{"formula": "VSi2", "sg": "P6222", "case": "C_i defect, most favorable position, C surrounded by 4 Si and 4 V atoms", "xc": "r2SCAN", "lowest of the three local vibrational mode energies of C (host atoms fixed) [meV]": 54, "second-lowest of the three local vibrational mode energies of C (host atoms fixed) [meV]": 69, "energy of the highest of the three local vibrational modes of C in a frozen host lattice [meV]": 78}
{"formula": "RuTi", "sg": "Pm-3m", "case": "interstitial C, most stable site, C next to 2 Ru and 4 Ti", "xc": "r2SCAN", "lowest of the three local vibrational mode energies of C (host atoms fixed) [meV]": 59, "second-lowest of the three local vibrational mode energies of C (host atoms fixed) [meV]": 59, "energy of the highest of the three local vibrational modes of C in a frozen host lattice [meV]": 116}